Calculated properties

At the DFT (r2SCAN) level, BaCaTi2O6 in P4/mmm (remark: doubtful: it includes the strain energy of another functional's geometry) shows an E_f of -3.4 eV/atom.
At the PBE+D3 level, PbZn5S6 in P3m1, #156 shows an E_f of -0.8 eV/atom.